{"formula": "bixbyite In2O3", "sg": "Ia-3", "case": "Ni on In's site, S6-symmetric In site, charge -1, 2 unpaired electrons", "xc": "PBEsol", "on-site force constant of Ni (softest direction) [eV/Å²]": 7.4, "on-site force constant of Ni (intermediate direction) [eV/Å²]": 10.1, "on-site force constant of Ni (stiffest direction) [eV/Å²]": 10.1}